Calculated properties

When an In atom (neighbours O at 2.09, 2.09, 2.28, 2.31 and 2.40 Å; H at 1.89 Å; nearest metal Ga at 2.99 Å; 1.89 Å from the defect) at interstitial H (charge -1; as H on metal; nearest metals In at 1.9 Å, In at 2.0 Å, In at 2.3 Å, Ga at 3.2 Å and In at 3.3 Å) in amorphous InGaO_x (In/Ga = 2/1) is calculated with r2SCAN (remark: such values missed their lab check, which had only other elements; a learned potential made the glass; usually not the lowest form at this charge), the C_Q(¹¹⁵In) is 192 MHz and the asymmetry parameter η of the electric field gradient tensor is 0.10. We ran LAK on r²SCAN geometries on an In atom (bonded to 6 O at 2.12 to 2.26 Å) in amorphous InGaZnO_x (In/Ga/Zn molar ratio 5/1/6) (non-defective cell, melt-quench realization 7) (remark: such values missed their lab check, which had only other elements; a learned potential made the glass) and found that its C_Q(¹¹⁵In) is -119 MHz. When an In atom (bonded to 6 O; to 5 O without the defect; 3.85 Å from the defect) at an O vacancy with one H 2.9 Å away (charge -1; as H on metal; the missing O was bonded to 2 Ga and 1 Zn; the metals nearest to the vacant site are In at 2.1 Å, In at 2.1 Å, Zn at 2.2 Å, Zn at 3.3 Å and Ga at 3.4 Å) in amorphous InGaZnO_x (In/Ga/Zn molar ratio 2/1/2) is calculated with HSE06 on r²SCAN geometries (remark: such values missed their lab check, which had only other elements; a learned potential made the glass; it may ionize in a larger cell; metals trap two of the electrons, and in HSE06 such forms are almost never as stable as charge +1; includes a lasting rearrangement of the glass), the C_Q(¹¹⁵In) is -118 MHz. When an In atom (bonded to 6 O; to 5 O without the defect; 2.67 Å from the defect) at interstitial H (charge +1; as a hydroxyl; nearest metals In at 2.7 Å, In at 2.7 Å, In at 2.8 Å, Ga at 3.0 Å and Ga at 3.4 Å) in amorphous InGaO_x (In/Ga = 1/1) is calculated with HSE06 on r²SCAN geometries (remark: such values missed their lab check, which had only other elements; a learned potential made the glass), the C_Q(¹¹⁵In) is -289 MHz.